Simulation summary

orthorhombic Ca₃Pd₂Ga₂ in Pbcm | r2SCAN meta-GGA | mean Bader charge (Ca) 1.35 e | mean Bader charge (Pd) -1.31 e | mean Bader charge (Ga) -0.71 e
TlNpH2Br8 in P-1 | r2SCAN+rVV10 | mean Bader charge (Tl) 0.72 e | mean Bader charge (Np) 2.13 e | mean Bader charge (H) 0.20 e | mean Bader charge (Br) -0.41 e
orthorhombic SmNiGa in Pnma | r2SCAN meta-GGA | mean Bader charge (Sm) 1.39 e | mean Bader charge (Ni) -0.88 e | mean Bader charge (Ga) -0.51 e
Eu6PoO12 in R-3 | r2SCAN meta-GGA | mean Bader charge (Eu) 2.07 e | mean Bader charge (Po) 2.96 e | mean Bader charge (O) -1.28 e
monoclinic K₂Na₂Sn₃S₈ in C2/c | r2SCAN+rVV10 | mean Bader charge (K) 0.83 e | mean Bader charge (Na) 0.86 e | mean Bader charge (Sn) 1.63 e | mean Bader charge (S) -1.03 e
hexagonal SrPd₃In₂ in P6₃/mmc | r2SCAN meta-GGA | mean Bader charge (Sr) 1.40 e | mean Bader charge (Pd) -0.75 e | mean Bader charge (In) 0.42 e
Ir(SO4)2 in C2/m | r2SCAN+rVV10 | mean Bader charge (Ir) 1.85 e | mean Bader charge (S) 3.95 e | mean Bader charge (O) -1.22 e
ScCrCl6 in C2 | r2SCAN+U+rVV10 | mean Bader charge (Sc) 2.01 e | mean Bader charge (Cr) 1.66 e | mean Bader charge (Cl) -0.61 e